First-principles data

[DFT-r2SCAN] Rh₃Ba₂ (Cmce): mean interband ε″ (800–2500 nm) = 34
[DFT-r2SCAN] Bi₃Pd₁₂La (P4/mmm): imaginary dielectric function ε2 (interband only) at 3 eV = 13, imaginary dielectric function ε2 (interband only) at 5 eV = 8.0
[DFT-r2SCAN] UAsS (P4/nmm): mean interband ε″ (800–2500 nm) = 23
[r2SCAN+rVV10] Po₂Se₃ (C2/m): volume per atom = 28.7 A^3/atom